When AgCrZrS4 (P2/m) (at 300 K) is calculated with r²SCAN, the median speed (heat carriers along the best direction) is 2.4 km/s and the median lifetime (heat carriers along the best direction) is 1.2 ps. When monoclinic Er4Ni2InGe4 (C2/m, No. 12) is calculated with r²SCAN, the superconducting temperature at other mu star without 4f moments (0.10) is 0.00 K and the superconducting temperature at other mu star without 4f moments (0.16) is 0.00 K.